Calculated properties

## one adsorbed Na atom on an Au(100) substrate
transition-state theory on r²SCAN+rVV10 results
remark: this method missed its lab check on barriers
hopping rate per path in the easiest direction at 25 °C: 1.3e+09 s⁻¹
hopping rate per path in the easiest direction at 100 °C: 6.2e+09 s⁻¹
hopping rate per path in the easiest direction at 250 °C: 3.5e+10 s⁻¹
hopping rate per path in the easiest direction at 400 °C: 9.2e+10 s⁻¹